Computed values

GGA-PBE gives La₃Co₄Ga₄ (space group Immm) a volume of 19.2 A^3/atom. PET-OMat-S (machine-learned potential) gives Fe₃TeO₆ (space group R3) a single-crystal elastic constant C44 of 45.04 GPa, a Poisson's ratio (Voigt–Reuss–Hill average) of 0.316, a polycrystalline longitudinal sound velocity of 5.800 km/s, a transverse wave speed c_T in a polycrystalline solid of 3.007 km/s and a Debye temperature Θ_D from the average sound velocity of 440.5 K.